Computed values

wurtzite GaN in P63mc, Mo on Ga's site, charge +2, spin 1/2, about Cs symmetry, nucleus: Ga with 4 N at 1.92 to 2.03 Å, 3.22 Å from the atom with the most spin, mean of 2 alike | hybrid DFT (HSE06) (remark: the isotropic part lacks core polarization) | gallium-69 hyperfine parameter along the principal axis of weakest coupling: 67.8 MHz | middle principal value of A(⁶⁹Ga) by magnitude: 68.2 MHz | ⁶⁹Ga A-tensor eigenvalue of largest magnitude: 82.1 MHz
zinc-blende GaAs in F-43m, interstitial Fe, charge +1, spin 3/2, about C3v symmetry, nucleus: Ga with 4 As at 2.39 to 2.50 Å and 1 Fe at 2.62 Å, 2.62 Å from the atom with the most spin | hybrid DFT (HSE06) (remark: the isotropic part lacks core polarization) | gallium-69 hyperfine parameter along the principal axis of weakest coupling: -20.2 MHz | middle principal value of A(⁶⁹Ga) by magnitude: -20.2 MHz | ⁶⁹Ga A-tensor eigenvalue of largest magnitude: -20.9 MHz
monoclinic gallium(III) oxide, defect pair of beryllium at the gallium position and silicon at the gallium position, charge +1, spin 1/2, on the Ga site with 4 O at a mean 1.84 Å and the Ga site with 4 O at a mean 1.84 Å, about Cs symmetry, nucleus: Ga with 4 O at 1.83 to 1.89 Å, 4.37 Å from the atom with the most spin | hybrid DFT (HSE06) (remark: the isotropic part lacks core polarization) | gallium-69 hyperfine parameter along the principal axis of weakest coupling: -2.41 MHz | middle principal value of A(⁶⁹Ga) by magnitude: -2.86 MHz | ⁶⁹Ga A-tensor eigenvalue of largest magnitude: -3.15 MHz